Simulation summary

[PBEsol] MgPbO₂, free-standing 2D crystal, under an in-plane biaxial strain of -1.5% (remark: doubtful): IP = 4.1 eV
[LAK] As6SSe4Te4, sheet (remark: doubtful): IP = 5.3 eV
[PBEsol] BiSb₅Se₉, free-standing 2D crystal: IP = 5.5 eV
[PBE+D3(BJ)] Cd₂SbI, free-standing 2D crystal (remark: doubtful): IP = 4.0 eV
[PBEsol] SbTaC2, sheet (remark: doubtful): IP = 6.2 eV
[PBE] PdPtSe₂S₂, free-standing 2D crystal, ε = +2.25% along the shortest lattice translation, zero transverse strain: IP = 5.4 eV
[r²SCAN] BiSBr, sheet: IP = 7.0 eV
[LDA] ordered GeSe₀.₅S₀.₅, free-standing 2D crystal: IP = 4.5 eV
[LDA] ordered In₀.₅Ga₀.₅S, free-standing 2D crystal (remark: doubtful): IP = 6.3 eV
[r²SCAN] Ga6Te3Se2S, sheet (remark: doubtful): IP = 5.7 eV
[PBE] ordered Mo₀.₂₅W₀.₇₅Te₂, free-standing 2D crystal: IP = 4.7 eV
[PBE] ordered PtZr₀.₅Ti₀.₅S₄, free-standing 2D crystal: IP = 6.0 eV
[PBE] MoTe₂ (molybdenum ditelluride), free-standing 2D crystal, uniaxial ε = +4.8% along the shortest lattice translation: IP = 4.9 eV
[TPSS] BiSbSeTe2, sheet: IP = 5.3 eV
[optB88-vdW] SnPtS₂Se₂, free-standing 2D crystal: IP = 5.7 eV
[PBE] CdGeI₆, free-standing 2D crystal: IP = 5.9 eV
[r²SCAN] Bi2Br3I3, sheet, +4.8% uniaxial strain in its plane, at right angles to a shortest lattice vector (remark: doubtful): IP = 7.1 eV
[PBEsol] WMo₂S₄TeSe, free-standing 2D crystal (remark: doubtful): IP = 5.3 eV
[optB86b-vdW] SnS (tin monosulfide), free-standing 2D crystal, in the SnSe lattice: IP = 5.1 eV
[PBE+D3(BJ)] CdO (cadmium oxide), free-standing 2D crystal, under an in-plane biaxial strain of -2.4%: IP = 3.6 eV
[PBE] InTe, sheet, +0.5% uniaxial strain in its plane, at right angles to a shortest lattice vector: IP = 5.4 eV
[HSE06] GeSe (germanium selenide), free-standing 2D crystal, uniaxially strained in-plane by +2%, normal to a shortest lattice vector, remaining dimensions unchanged: IP = 4.5 eV
[r²SCAN] VOCl (vanadium(III) oxychloride), free-standing 2D crystal, under an in-plane biaxial strain of +2%: IP = 5.9 eV
[r²SCAN] MnFeP₂Se₆, free-standing 2D crystal, in the MnFeP₂S₆ lattice: IP = 4.9 eV